Compound; System; Theory; Remark; Result
NbCl5 + AlH3 → NbHCl4 + AlH2Cl (gas-phase ligand exchange); -; transition-state theory with Eckart tunneling on ωB97M-V//ωB97X-D3(BJ); "not checked against measurements; in ωB97M-V at 300 °C it's limited by collisions, so only an upper bound; overstated, as the saddle lies below the reactants"; "log10 of the reaction probability per collision (100 °C, high-pressure limit) 0.0; log10 of the reaction probability per collision (200 °C, high-pressure limit) 0.0; log10 of the reaction probability per collision (300 °C, high-pressure limit) 0.0; log10 of the reaction probability per collision (400 °C, high-pressure limit) 0.0"
hydroxylated m-ZrO2(-111) with 4.5 bridging OH/nm²; reaction O-H* + MoOCl4 → O-MoOCl3* + HCl, cell footprint 1.33 nm², gas pressure set to 10 Pa; transition-state theory on r2SCAN+rVV10; "this method missed its lab check on sticking probabilities; a lower path may exist"; log10 of the reaction probability per collision (250 °C) 0.0